{"compound": "tetradymite-type Bi₂Te₂Se", "space_group": "R3̄m, no. 166", "method": "LDA", "atomic volume [Å3/atom]": 31.2}